Calculated properties

Q: What does PBEsol give for ordered TiTa₀.₅Nb₀.₅Al₆ (space group P4/mmm)?
A: The ΔHf is -0.39 eV atom⁻¹.

Task: estimate the r²SCAN result for Ca₄Po₃Te (space group Pm3̄m).
Answer: ΔHf -1.71 eV atom⁻¹

Task: estimate the r²SCAN result for ordered CaCd₀.₂₅Hg₀.₇₅Ge (space group I4̄2m).
Answer: ΔHf -0.44 eV atom⁻¹

Task: estimate the rev-vdW-DF2 result for ordered FeS₀.₅Te₀.₃₇₅Se₀.₁₂₅ (space group I4mm).
Answer: ΔHf -0.35 eV atom⁻¹

Q: What does rVV10 give for a sheet of ScGe₂Sb₃Te₈ (space group Cm) (1L)?
A: The ΔHf is -0.06 eV atom⁻¹.

Task: estimate the N12 result for Ca₈Zn₆CdIn (space group Cmmm) (remark: doubtful: it includes the strain energy of another functional's geometry).
Answer: ΔHf -0.17 eV atom⁻¹

Task: estimate the LDA result for NaLi₂Nb₃Rh₃In₃ (space group Imm2) (remark: doubtful: it includes the strain energy of another functional's geometry).
Answer: ΔHf -0.28 eV atom⁻¹

Task: estimate the PBEsol result for Sr₂Bi₂O₅ (space group Pnma).
Answer: ΔHf -2.01 eV atom⁻¹

Q: What does r²SCAN+SOC give for CaZnSn (space group Pnma) (remark: doubtful: it includes the strain energy of another functional's geometry)?
A: The ΔHf is -0.57 eV atom⁻¹.

Task: estimate the PBEsol result for YAgSe2 (space group P-421m).
Answer: ΔHf -1.23 eV atom⁻¹

Task: estimate the HSE06 result for LaIrO₄ (space group P2₁/c) (remark: doubtful: it includes the strain energy of another functional's geometry).
Answer: ΔHf -1.79 eV atom⁻¹

Task: estimate the r²SCAN+rVV10 result for BaCuCrTe₃ (space group P2₁/m) (remark: doubtful: it includes the strain energy of another functional's geometry).
Answer: ΔHf -0.89 eV atom⁻¹

Q: What does HSE06 give for YSi (space group Cmcm)?
A: The ΔHf is -0.90 eV atom⁻¹.

Q: What does r²SCAN give for SrCo₂GeN (space group Cmcm)?
A: The ΔHf is -0.38 eV atom⁻¹.

Task: estimate the r²SCAN result for Mn₂Fe₉Co (space group P6̄m2) (remark: not the ground state).
Answer: ΔHf 0.18 eV atom⁻¹

Task: estimate the r²SCAN result for Ag₂In₅Sn (space group Cm) (remark: doubtful: it includes the strain energy of another functional's geometry).
Answer: ΔHf 0.06 eV atom⁻¹

Q: What does MACE-MPA-0 (machine-learned potential) give for Cd₂OTe (space group I4̄2d)?
A: The ΔHf is -0.73 eV atom⁻¹.

Task: estimate the r²SCAN result for Ti₂Ag₃AuGa₂ (space group P4mm).
Answer: ΔHf -0.06 eV atom⁻¹

Q: What does PBEsol give for Fe₂S₃N (space group Pm)?
A: The ΔHf is -0.34 eV atom⁻¹.

Q: What does PBEsol give for Co₂₁NiPt₂ (space group Immm)?
A: The ΔHf is 0.01 eV atom⁻¹.

Task: estimate the rev-vdW-DF2 result for Ti₂NbC (space group C2/m) (remark: doubtful: it includes the strain energy of another functional's geometry).
Answer: ΔHf -0.47 eV atom⁻¹

Q: What does HSE06 give for Pt₇Ag₅ (space group C2/m) (remark: doubtful: it includes the strain energy of another functional's geometry)?
A: The ΔHf is -0.05 eV atom⁻¹.

Q: What does PET-OMat-S (machine-learned potential) give for AgLiMnAsTe4 (space group I-4)?
A: The ΔHf is -0.20 eV atom⁻¹.

Q: What does rev-vdW-DF2 give for a sheet of HfSnS4 (space group P21/m) (1 layer)?
A: The ΔHf is -1.02 eV atom⁻¹.

Task: estimate the PBEsol result for CoSeS (space group P213).
Answer: ΔHf -0.43 eV atom⁻¹

Q: What does r²SCAN give for ordered MnAl₀.₂₅Ga₀.₇₅Ge (space group I4mm)?
A: The ΔHf is -0.14 eV atom⁻¹.

Task: estimate the r²SCAN+rVV10 result for a sheet of SnMoSe₃Te (space group Pm) (1L).
Answer: ΔHf -0.14 eV atom⁻¹

Q: What does PBEsol give for Zr₄NiBi₂ (space group I4/mcm)?
A: The ΔHf is -0.43 eV atom⁻¹.

Task: estimate the HSE06 result for TiPtAu (space group I4mm) (remark: doubtful: it includes the strain energy of another functional's geometry).
Answer: ΔHf -0.82 eV atom⁻¹

Q: What does PBEsol give for La2Zn2CdGa2 (space group C2/m)?
A: The ΔHf is -0.48 eV atom⁻¹.

Q: What does HSE06 give for Ca₂Pd₂Bi (space group P4/mbm) (remark: doubtful: it includes the strain energy of another functional's geometry)?
A: The ΔHf is -0.81 eV atom⁻¹.

Task: estimate the LDA result for Zr2Pt2GaBi (space group I-42d) (remark: doubtful: it includes the strain energy of another functional's geometry).
Answer: ΔHf -0.89 eV atom⁻¹